Calculated properties

Mg5CuIn (P4/mmm) was studied in r²SCAN, where its density of states within about 0.2 eV of the Fermi energy equals 0.300 states/eV per atom.

Within AM05, BiNi2F9 (P321) is found to have a magnetization M of 0.17 Bohr magnetons per atom.

Within GFN1-xTB (tight binding), Ag5FCl4 (I4/mmm) is found to have a mean atomic volume of 21.9 Å3/atom.

Within SCAN+rVV10, Sc5IrIn4 (P4/mmm) is found to have a reflectivity at 589 nm of 51.13 %, a refractive index at 589 nm of 3.337, an imaginary refractive index (589 nm) of 2.916, a refractive index at 193 nm of 0.805 and an imaginary refractive index (193 nm) of 2.347.

Cu2CdSiS3Se (Cm) was studied in r²SCAN, where its mean atomic volume equals 19.9 Å3/atom.

La6Al2NO (Fm-3m) was studied in M11-L (remark: doubtful), where its density of states within about 0.2 eV of the Fermi energy equals 0.478 states/eV per atom.

Within GGA-PBEsol, AgCuIn2S4 (I-42m) (+2.25% shear strain between [001] and [110]) is found to have a reflectivity at 589 nm of 25.07 %, a refractive index at 589 nm of 2.758, an imaginary refractive index (589 nm) of 0.776, a refractive index at 193 nm of 2.023 and an imaginary refractive index (193 nm) of 1.885.

Co3AgAl3 (I4mm) was studied in PBEsol+DMFT, where its computed band gap equals 0.00 eV.

Within HSE06+D3, carbon dioxide (Pbcn) (under 6 GPa) is found to have a computed smallest direct gap of 8.684 eV.

Zn2SbTi3O8 (R-3m) (+1% biaxial strain in the (10-10) plane) was studied in HSE (remark: doubtful: the cells may differ in a second way, such as a distortion that only some of them made, so their differences needn't come from the stated change), where its strain energy Es equals -3.036 meV atom⁻¹ and its average of the two in-plane principal stresses (tension taken as positive) equals 0.808 GPa.

Within PBEsol+SOC, elpasolite Cs2NaSmCl6 (under 8 GPa) is found to have a magnetization M of 0.50 Bohr magnetons per atom.

GeSiC2 (R3m) (under 1.5 GPa) was studied in rev-vdW-DF2, where its mean atomic volume equals 11.9 Å3/atom.

Within PBEsol+DMFT, Mn2Ru5RhGa4 (Cm) (+3% biaxial strain in the (010) plane) (remark: not the ground state) is found to have a largest lasting magnetic moment of any d shell in the paramagnetic regime of 3.140 μ_B and a max. instantaneous d moment of 3.409 μ_B.

Within r²SCAN, PdAu2Sn4 (R-3m) is found to have a computed band gap of 0.00 eV.

Within GGA-PBEsol, La2CuAu3Sn4 (P-4m2) (-0.8% (110) biaxial strain) is found to have a density of states within about 0.2 eV of the Fermi energy of 0.387 states/eV per atom, a strain energy Es of 1.385 meV atom⁻¹ and an average of the two in-plane principal stresses (tension taken as positive) of -1.091 GPa.

GeS (P21/m) was studied in r2SCAN+rVV10 (remark: doubtful: two programs disagree under rev-vdW-DF2), where its νH equals 0.170.

C8H14O4 (P1) was studied in HSE06+D3(BJ) (remark: doubtful: the cell may not be fully relaxed), where its computed band gap equals 6.80 eV.

KRbCd2Sb2Cl12 (C2) (lattice parameters set to KRbCd2Ir2Cl12 values) was studied in r²SCAN, where its effective mass of electrons equals 1.76 m_e.

Within HSE, Nb2Co2SiGe (P-4m2) (+1.2% uniaxial deformation along [001]) is found to have a mean ε_trans of -0.305 %.

Within r²SCAN, GaAl3N2As2 (Cm) (-1% (010) biaxial strain) is found to have an a-axis lattice constant of 12.82 Å, a lattice parameter b of 3.578 Å, a lattice parameter c of 6.075 Å, a ρ of 4.406 g/cm3, a mean nearest-neighbour distance of 2.067 Å and a min. N–1NN distance of 1.958 Å.

InAl3P2As2 (R3m) was studied in r²SCAN, where its heat of formation equals -0.59 eV atom⁻¹.

Within LDA, UMn2Ge2 (I4/mmm) is found to have a spin polarization around the Fermi energy of 47.43 % and a maximum atom-resolved spin moment of 1.700 μ_B.

Within SevenNet-l3i5 (machine-learned potential), VPtGe (P21/m) (remark: doubtful: it relaxed to a cell whose proportions differ from the given one's by over 8%) is found to have a bulk modulus B of 171 GPa.

Within r²SCAN, Sc3ZrPd2 (P4/mmm) is found to have a heat of formation of -0.61 eV atom⁻¹.